First-principles data

Q: What does DFT-r2SCAN give for a two-dimensional (2D) nanosheet of GaB3N3As (space group Cm) (1-layer slab)?
A: The electron effective mass m* is 0.67 m_0.

Task: estimate the DFT-PBE result for a S_B center in lithium zirconium iridium boride (Li3Zr2Ir3B) (space group R3m) (1 out of 4) (remark: doubtful: it includes the strain energy of another functional's geometry).
Answer: ΔE_sub 0.17 eV

When Bi2Se2Te (R-3m) is measured, the formation enthalpy is -128 kJ/mol, or -0.265 eV/atom.
Task: estimate the r2SCAN+D4 result for skippenite (Bi2Se2Te) (remark: doubtful: it includes the strain energy of another functional's geometry).
Answer: formation enthalpy -0.35 eV atom⁻¹

Q: What does PBE+D3(BJ) give for the (110) surface plane of cubic magnesium silicide (4.5 Å thick)?
A: The ionization energy is 3.74 eV.